crystal & space group & method & result \\
\hline
SrRhP & P213 & DFT-r2SCAN & CIELAB lightness 75; a* -3; b* (CIELAB color) 3; CIELAB chroma 4 \\
Ca1 O12 Pd2 Sr7 & R32, rhombohedral & r2SCAN+SOC & spin splitting of the valence band 0.00 meV; spin-splitting energy ΔE (CB) 0.00 meV \\
K3H2At3 & P-1 & r2SCAN+rVV10 & electric field gradient (EFG) Vzz at hydrogen nuclei 2.97 ×10²¹ V/m²; EFG asymmetry parameter η at the H site 0.06; abs(CQ) for H 0.205 MHz; frequency of the uppermost H NQR line 0.157 MHz \\
Bi2TeI & R-3m & r2SCAN+rVV10 & stiffness matrix element C11 53.8 GPa; stiffness matrix element C12 16.3 GPa; stiffness matrix element C13 14.4 GPa; stiffness matrix element C33 22.0 GPa; stiffness matrix element C44 10.6 GPa; stiffness matrix element C14 -6.6 GPa \\
Ir1 Pt1 Rh1 V1 & Pmmm, orthorhombic & DFT-r2SCAN & Curie temperature TC 290 K; mean-field transition temperature TMF 351 K; paramagnetic Curie temperature θp 351 K; spin-wave bandwidth 554 meV \\
As1 Cu1 Si1 Zr1 & P4/nmm, tetragonal & DFT-r2SCAN & unscreened plasma frequency 3.34 eV; vF,rms 6.81 ×10⁵ m/s; electrical resistivity times electron MFP 31.5 ×10⁻¹⁶ Ω m²; lowest Drude plasma frequency 2.09 eV; ħω_p (max) 3.81 eV; resistivity scaling figure of merit ρλ for the best axis 25.3 ×10⁻¹⁶ Ω m² \\
Ba2 Cr2 Cs1 F11 & I4/mmm, tetragonal & r2SCAN+U & n(Cs 5p) per atom summed over filled states 6.0; VBM-referenced center of mass of the occupied Cs 5p partial DOS -5.88 eV; n(Ba 5p) per atom summed over filled states 5.9; VBM-referenced center of mass of the occupied Ba 5p partial DOS -10.50 eV; n(Cr 3d) per atom summed over filled states 3.9; VBM-referenced center of mass of the occupied Cr 3d partial DOS -1.96 eV \\
CuInSeS & Cc & r2SCAN shifted to the HSE06 gap & n∞ 2.89; ε∞ 8.35; refractive index at 589 nm 3.02; optical anisotropy Δn in the long-wavelength limit 0.053; birefringence at 589 nm 0.062; lowest photon energy with direct absorption coefficient α_dir ≥ 1 μm⁻¹ 1.03 eV \\
C3H14F5N & P-1, triclinic & r2SCAN+rVV10 & shortest H–F bond length 0.96 angstrom; shortest H–N bond length 1.03 angstrom; shortest C–H bond length 1.08 angstrom \\
B1 Nb10 Si6 & P-31m, trigonal & DFT-r2SCAN & formation enthalpy -0.75 eV per atom \\
Co1 Ga4 Sc1 & Cmcm, orthorhombic & DFT-r2SCAN & ε″ (interband, 3 eV) 19; ε″ (interband, 5 eV) 11 \\
Ir1 La1 Rh1 & Imma, orthorhombic & DFT-r2SCAN & formation enthalpy -0.76 eV per atom \\